crystal & case & theory & remark & quadrupole coupling C_Q of ⁶⁷Zn [MHz] & field-gradient asymmetry η \\
\hline
InGaZnO₄ (amorphous, quench rate = 270 K/ps) & Zn atom (bonded to 4 O; 3.52 Å from the defect) at interstitial H (charge -1; as H on metal; nearest metals Zn at 1.6 Å, In at 1.9 Å, Zn at 2.9 Å, In at 3.1 Å and Ga at 3.2 Å) & r²SCAN & such values missed their lab check; a learned potential made the glass; usually not the lowest form at this charge & 12.1 & 0.73 \\